Calculated properties

- Ru-site B in amorphous Ru37Ta37N26, unweighted average over sites: PBEsol on r²SCAN geometries (remark: not checked against measurements; a learned potential made the glass; only 1 site gave a value; sites were chosen for an easy hop of the host's atom) dopant–vacancy pair binding energy, adjacent Ru vacancy, positive if attractive 0.57 eV, excess activation energy of vacancy-mediated hopping over Ru's own (hop barrier difference less vacancy binding) -0.92 eV
- Ru-site Nb in amorphous Ru46W28N26, unweighted average over sites: r2SCAN (remark: not checked against measurements; a learned potential made the glass; only 1 site gave a value; sites were chosen for an easy hop of the host's atom) dopant–vacancy pair binding energy, adjacent Ru vacancy, positive if attractive 0.29 eV, excess activation energy of vacancy-mediated hopping over Ru's own (hop barrier difference less vacancy binding) -1.19 eV
- Ru-site Bi in amorphous Ru50Ta50, unweighted average over sites: PBEsol on r²SCAN geometries (remark: not checked against measurements; a learned potential made the glass; some hops differ from the host atom's; only 1 site gave a value; sites were chosen for an easy hop of the host's atom) dopant–vacancy pair binding energy, adjacent Ru vacancy, positive if attractive 0.44 eV
- Ge on Ru's site in amorphous Ru50Ti50, mean over sites: r2SCAN (remark: not checked against measurements; a learned potential made the glass; sites were chosen for an easy hop of the host's atom) dopant–vacancy pair binding energy, adjacent Ru vacancy, positive if attractive 0.06 eV, ΔE‡ for the hop into a neighboring Ru vacancy 0.51 eV
- Ru-site Y in amorphous Ru50Ta50, unweighted average over sites: PBEsol on r²SCAN geometries (remark: not checked against measurements; a learned potential made the glass; only 1 site gave a value; sites were chosen for an easy hop of the host's atom) dopant–vacancy pair binding energy, adjacent Ru vacancy, positive if attractive 0.71 eV
- Ru-site Hf in amorphous Ru50Ti50, unweighted average over sites: r2SCAN (remark: not checked against measurements; a learned potential made the glass; only 2 sites gave a value; sites were chosen for an easy hop of the host's atom) dopant–vacancy pair binding energy, adjacent Ru vacancy, positive if attractive -0.23 eV
- Ru-site Li in amorphous Ru70Ta30, unweighted average over sites: r2SCAN (remark: not checked against measurements; a learned potential made the glass; only 2 sites gave a value; sites were chosen for an easy hop of the host's atom) dopant–vacancy pair binding energy, adjacent Ru vacancy, positive if attractive 0.03 eV, ΔE‡ for the hop into a neighboring Ru vacancy 0.11 eV
- amorphous Ru70Ta30 with one Ru atom replaced by V, unweighted average over sites: r2SCAN (remark: not checked against measurements; a learned potential made the glass; sites were chosen for an easy hop of the host's atom) dopant–vacancy pair binding energy, adjacent Ru vacancy, positive if attractive 0.10 eV, ΔE‡ for the hop into a neighboring Ru vacancy 0.28 eV